First-principles data

a-SiN:H with 20 at.% H (Si44N62H26 model), reaction Si-H + CH3OH → Si-OCH3 + H2 of one molecule with one Si-H bond, at one 1.49 Å bond picked for a low product, with the attacked Si bonded to 1 H and 3 N, and the leaving H to 1 Si, in the product; r²SCAN+rVV10 (remark: the glass is a bond-switching model); distance from the attacked Si to the molecule's O 1.69 Å
a-Si:H with C_H = 10 at.% (simulation cell: H12Si108), reaction Si-H + H2O → Si-OH + H2 of one molecule with one Si-H bond, at one 1.49 Å bond picked as typical, with the attacked Si bonded to H at 1.49, H at 1.49, Si at 2.34 and Si at 2.36 Å, and the leaving H to 1 Si, in the product; r²SCAN+rVV10 (remark: a learned potential made the glass); distance from the attacked Si to the molecule's O 1.66 Å
Si36N22C28H54 model of a-SiCN:H at 39 at% H, reaction Si-CH3 + CH3OH → Si-OCH3 + CH4 of one molecule with one Si-CH3 bond, at one 1.87 Å bond picked as typical, with the attacked Si bonded to 1 H and 3 C, and the leaving C to 3 H and 1 Si at angles of 105°, 113° and 114° to the bond, in the product; r²SCAN+rVV10 (remark: the glass is a bond-switching model); distance from the attacked Si to the molecule's O 1.65 Å